Calculated properties

| Crystal | Symmetry | System | Method | Remark | Result |
|---|---|---|---|---|---|
| β-Ga2O3 | - | Cu_Ga, 6-coordinate Ga site, mean Ga–O bond length 2.00 Å, spin-only moments 2 μB (charge 0) and 1 μB (charge -1) | DD-r2SCAN | the host also self-traps holes; such barriers missed their lab check, and real ones can be far lower | hole capture barrier Eb (classical, CCD, initial charge state q = -1) 0.79 eV; Marcus activation energy for hole capture by the defect in charge state -1 0.59 eV |
| SiMe4 adsorbed on W(110), with half a layer of O in threefold hollows (2×1) | - | coverage 0.88 per nm², intact | r2SCAN+rVV10 | - | deformation energy of the substrate 0.00 eV; distortion energy of the adsorbate, E_dist,ads 0.01 eV; interaction energy between the deformed adsorbate and the deformed surface -0.51 eV; nonlocal dispersion contribution to the adsorption energy -0.39 eV |
| amorphous InGaZnO4 | - | Ga atom (bonded to 5 O; 2.88 Å from the defect) at interstitial H (charge -1; as a hydroxyl; nearest metals Zn at 2.5 Å, Zn at 2.6 Å, In at 2.6 Å, In at 2.8 Å and Ga at 2.9 Å) | r²SCAN | such values missed their lab check; a learned potential made the glass; metals trap two of the electrons, and in HSE06 such forms are almost never as stable as charge +1; includes a lasting rearrangement of the glass | NQCC C_Q for Ga-71 -25.1 MHz; asymmetry parameter of the nuclear quadrupole interaction 0.20 |
| the aqueous cleavage of the Ge-H bond of GeH(GeH3)2-H (a cluster model of germanium) by OH⁻ | - | 3 further explicit waters, etchant at 1 mol/L, an alternative to the lowest path found, direct path with no adduct | r2SCAN-D4/SMD//B3LYP-D4 | this method missed its lab check; ωB97M-V's barriers for Ge and SiGe are far above those from measured etch rates | activation free energy at 25 °C (largest rise from the reactants or any earlier minimum) 119.8 kJ mol⁻¹ |
| rhombohedral InGaZnO4 (R3m) with Ti substituting for 11.1% of the Zn (1.4×10²¹ dopants per cm³) | - | Ga/Zn layer-ordered crystal, periodic neutral dopants, pristine r2SCAN cell, no SOC | r²SCAN | not checked against measurements; dopant states pin the Fermi level, so the carrier count is an estimate | CBM weight on Ti 0.5 %; conduction band edge spin splitting (minority minus majority) 0.008 eV |
| a-InZnO (In:Zn = 2:1) | - | Zn atom (with a share of the trapped electrons; neighbours O at 1.98, 2.00 and 2.09 Å; nearest metal In at 2.58 Å; 1.82 Å from the defect) at an O vacancy (charge 0; the missing O was bonded to 3 In and 1 Zn; nearest metals In at 1.7 Å, Zn at 1.8 Å, In at 2.2 Å, In at 3.0 Å and In at 3.3 Å) | LAK ΔSCF on r2SCAN geometries | not checked against measurements; a learned potential made the glass; it may ionize in a larger cell | Zn 2p core-level binding energy shift relative to the Zn average in the defect-free film -0.10 eV |
| cubic ScAl2 | Fd-3m, No. 227 | at stoichiometry | RPBE + transition-state theory with r2SCAN vibrations | the same calculation in r2SCAN missed its lab check on diffusion in compounds; a lower path may exist | Ea of the formula-unit net-transport diffusivity (not tracer) at 300 °C 2.66 eV; log10 D of whole formula units (D in cm²/s, net transport, not tracer) at 100 °C -36.7; log10 D of whole formula units (D in cm²/s, net transport, not tracer) at 300 °C -24.2; log10 D of whole formula units (D in cm²/s, net transport, not tracer) at 400 °C -20.7 |
| monoclinic HfO2 | - | As_O, 3-coordinate O site, mean O–Hf bond length 2.08 Å, spin-only moments 1 μB (charge 0) and 0 μB (charge -1) | DD-r2SCAN | one charge is never the lowest (negative U); the host also self-traps holes; such barriers missed their lab check, and real ones can be far lower | Marcus activation energy for hole capture by the defect in charge state -1 2.32 eV |
| bare Si(100), with buckled dimers (p(2×2)) versus methylated amorphous SiO2 (a model of SiOCH), with 2.8 Si-CH3 and 1.4 OH per nm² | - | initial uptake of Ge2H6 with no inhibitor, precursor supplied at 10 Pa | transition-state theory on r2SCAN+rVV10 (no better than guessing on published processes) | this method missed its lab check on sticking probabilities; first steps on ideal surfaces, not a film's selectivity; one patch of a glass that a learned potential made; the limits are for a further step that takes 1 s or no time; the slab may have a lower form; this approach missed its lab check on selectivity | lower limit of log₁₀[r_uptake(bare Si)/r_uptake(SiOCH)] at 600 °C 11.1; log10 uptake rate ratio (bare Si/SiOCH, 600 °C, upper bound) 12.4 |
| the reactant complex of the gas-phase ligand exchange Ni(EtCp)2 + AlH3 → NiH(EtCp) + AlH2(EtCp) | - | triplet | PW6B95-D3(BJ)//ωB97X-D3(BJ) | not checked against measurements | H(298 K) − ΣH(free reactants, 298 K) -60.7 kJ mol⁻¹ |
| the reaction Me-amd* → CH3NC(CH3)NCH2* + H* on Al-terminated θ-CuAl2(001) | - | Me-amd: N,N'-dimethylacetamidinate | RPBE//rev-vdW-DF2 | not checked against measurements | reaction energy for separately adsorbed reactants and products 0.39 eV |
| an O vacancy near the interface of amorphous Al2O3 on amorphous InGa3Zn2O8 | - | 6.5 Å into the amorphous InGa3Zn2O8 from interface 2, at a site bonded to 1 Ga + 2 In + 1 Zn, Fermi level at the VBM of amorphous InGa3Zn2O8, against O2 molecules | HISS | one site in one model; a nearby site is lower; a lower state of another sort isn't counted; not converged with the cell's size; a lower structure may be missing; not checked against measurements | E^f (q = +2) -2.18 eV |
| gas-phase reaction WCl2 → WCl + Cl | - | - | a collision-limit estimate on ωB97M(2)//PBE0-D3(BJ) | not checked against measurements; a ground state's spin is unsure | upper-bound log10 k(p→∞) at 200 °C, with k in s⁻¹ -33.2; upper-bound log10 k(p→∞) at 300 °C, with k in s⁻¹ -24.6; upper-bound log10 k(p→∞) at 400 °C, with k in s⁻¹ -18.6 |
| amorphous Si3N4 bearing 4.3 NH2 groups and 4.3 NH groups per square nanometer | - | Sn atom (bonded to 4 N, and to N of the surface) of intact adsorbed Sn(NMe2)4, surface coverage 0.86 nm⁻² | r2SCAN on r2SCAN+rVV10 geometries | one small patch, and a learned potential made the glass; the surface is metastable, as it has a lower form; partly dissociated, with a bond stretched by over 18%; a bond of the surface opens | ground-state q_Bader(Sn) 2.11 e |
| conversion of adsorbed N2H4 and adsorbed oxygen into adsorbed NH2NH and adsorbed OH on Mo(111) | - | - | optB88-vdW//rev-vdW-DF2 | not checked against measurements | reaction energy for separately adsorbed reactants and products -0.56 eV |
| elementary step CHC(O)O* + * → CHCO* + O* on Cu(111) | - | - | harmonic transition-state theory on r2SCAN+rVV10//rev-vdW-DF2 | the same calculation in rev-vdW-DF2 missed its lab check on barriers | log10 of the forward rate constant in s⁻¹ at 200 °C 9.0; log10 of the forward rate constant in s⁻¹ at 300 °C 9.7; log10 of the forward rate constant in s⁻¹ at 400 °C 10.2; common logarithm of the rate constant of the back reaction in s⁻¹ per site, at 300 °C and unit coverages 8.8 |
| an adatom of S on free-standing monolayer h-BN | - | - | r2SCAN+rVV10 | not checked against measurements | neutral formation energy referenced to α-S 2.30 eV |
| α-quartz SiO2(0001) with 9.7 geminal silanols per nm², following F-for-OH substitution at 3.5 per nm² | - | reaction OH(surface) + 1/2 F2(g) → F(surface) + 1/2 O2(g) + 1/2 H2(g), surface unit cell of 1.44 nm² | RPBE//r2SCAN+rVV10 | not checked against measurements | mean energy of reaction for building up this coverage from zero -0.62 eV |
| dissociative (e,2e) ionization of gas-phase MoCl(CO)2 to CO⁺ and neutral MoCl(CO) | - | - | B2GP-PLYP-D3(BJ)//ωB97X-D3(BJ) | not checked against measurements; a ground state's spin is unsure | thermochemical threshold Eth(0 K) 15.47 eV |
| isolated neutral P–Xe diatomic system | - | head-on impact, CM-frame energies, lowest electronic state obtained | scalar-relativistic Hartree-Fock | not checked against measurements | turning-point distance for a collision energy of 1 eV 2.868 Å; turning-point distance for a collision energy of 3 eV 2.377 Å; turning-point distance for a collision energy of 10 eV 1.801 Å; turning-point distance for a collision energy of 30 eV 1.479 Å; turning-point distance for a collision energy of 100 eV 1.138 Å; turning-point distance for a collision energy of 300 eV 0.835 Å |
| SiH2F2 adsorbed on Si-terminated PtSi(011) (axes b < a < c) | - | - | r2SCAN+rVV10//rev-vdW-DF2 | the same calculation in rev-vdW-DF2 missed its lab check | binding energy to the surface (negative if bound) -0.28 eV; formation energy (gas-phase references: HF, SiH4, H2) -2.88 eV |
| adatom of nitrogen on the (0001)-oriented ruthenium surface | - | N coverage 10.5 atoms/nm² (6 per cell), most weakly bound adatom at its most stable site, the rest staying adsorbed | rev-vdW-DF2 | metastable, as a structure with two adatoms bonded lies lower | lowest of the three vibrational frequencies of N (host atoms fixed) 518 cm-1; N vibrational frequency (second highest of three modes, frozen lattice) 521 cm-1; N local vibrational mode (LVM) frequency, highest of three, host frozen 572 cm-1 |
| monoclinic HfO2, space group P21/c, with Si substituted on 9.38% of the cation sublattice | - | 0 GPa, Hf29Si3O64 quasirandom supercell, single configuration | r2SCAN+rVV10 | the monoclinic phase is strongly distorted | mean net Bader charge of Si 3.30 e; mean net Bader charge of Hf 2.72 e; mean net Bader charge of O -1.39 e |
| monoclinic (P21/c) HfO2 with uncompensated vacancies on 1.56% of the O sites | - | clamped to the polar phase's (111) plane at -2% biaxial strain, in its own lowest orientation, Hf32O63 cell | r²SCAN | not checked against measurements; the monoclinic phase is strongly distorted | smallest pseudocubic lattice constant 5.025 Å; length of the middle pseudocubic axis 5.157 Å; largest of the three pseudocubic cell lengths 5.350 Å |
| gas-phase reaction BF3 + H2O → BF2(OH) + HF | - | - | transition-state theory on PBE0-D3(BJ) | not checked against measurements; the barrier from the reactants' complex may be much higher | log10(k′/s⁻¹), with k′ the pseudo-first-order rate constant at 100 Pa co-reactant and 200 °C -3.7; log10(k′/s⁻¹), with k′ the pseudo-first-order rate constant at 100 Pa co-reactant and 300 °C -2.5; log10(k′/s⁻¹), with k′ the pseudo-first-order rate constant at 100 Pa co-reactant and 400 °C -1.7 |
| an O vacancy holding one H in amorphous In-Ga-Zn oxide (In:Ga:Zn = 4:1:1) | - | - | r²SCAN | a learned potential made the glass; not checked against measurements; the RPA puts such levels lower in energy; leaves out sites that trap nothing; some of its traps are shallow in r2SCAN, and may ionise in a larger cell | transition energy E(+1/-1), standard deviation over sites 0.27 eV; site-to-site standard deviation of the +1/-1 thermodynamic transition level, allowing any energy-lowering hop in each charge state 0.30 eV |
| AlN(10-10) with coadsorbed OH and H, one on each first-layer Al and N atom, respectively | - | adsorbed product of the step O-H* + MoO2Cl2 → O-MoO2Cl* + HCl, surface coverage 1.08 nm⁻² | r2SCAN on r2SCAN+rVV10 geometries | the surface is metastable, as it has a lower form; the product may have lower forms | vacuum level with the adsorbate relative to that of the adsorbate-free surface 0.96 eV |
| gas-phase dissociative ionization e⁻ + nPrCOOH → CH2C(O)OH + C2H5⁺ + 2 e⁻ | - | parent molecule: butyric acid | ωB97M-V//ωB97X-D3(BJ) | - | thermochemical threshold Eth(0 K) 11.61 eV |
| pristine (100) surface of TiN | - | reaction MoO2Cl2 → MoO2Cl2* (between the inhibitors) at a full inhibitor layer of benzotriazole (bound by benzotriazole → C6H4N3* + ½ H2; 5.0 per nm²), less one molecule per cell,, surface cell area 1.78 nm², p = 10 Pa | transition-state theory on optB88-vdW//r2SCAN+rVV10 | not checked against measurements; from a constrained structure, not a true saddle; the top may be a constrained point on the way into the layer; with estimated vibrations | decadic logarithm of the reverse reaction rate constant, k in s⁻¹, at 400 °C -4.4; decadic logarithm of the reaction probability per incident molecule at 400 °C -10.8 |
| I atom transfer from adsorbed SiI2 to the Si-terminated NiSi2(111) surface, leaving SiI* | - | - | harmonic transition-state theory on r2SCAN+rVV10//rev-vdW-DF2 | the same calculation in rev-vdW-DF2 missed its lab check on barriers; no saddle, as the path falls straight to the products; a reactant or product has no intact minimum | common logarithm of the rate constant of the back reaction in s⁻¹ per site, at 300 °C and unit coverages 9.2 |
| BN* on Al-terminated RuAl(100) | - | - | rev-vdW-DF2 | - | q_Bader(ads) -1.94 e; Δφ on adsorption at 1.07 nm² per adsorbate 0.40 eV; highest adsorbate normal-mode frequency (harmonic approximation) 1365 cm-1 |
| polar orthorhombic (Pca21) ZrO2 with Mg on 3.12% of the cation sites and Nb on 6.25% of the cation sites | - | 0 GPa, Zr29Nb2MgO64 quasirandom supercell, single configuration | r2SCAN+rVV10 | - | mean Born effective charge on Nb atoms 6.26 e; mean Born effective charge on Zr atoms 5.39 e; mean Born effective charge on Mg atoms 2.42 e; mean Born effective charge on O atoms -2.67 e |